Computed values

orthorhombic CdGeN2 (Pca2_1) / r2SCAN / magnetic moment 0.00 μB/atom
hexagonal MgNi6Si6 (P6/mmm) / r2SCAN / magnetic moment 0.00 μB/atom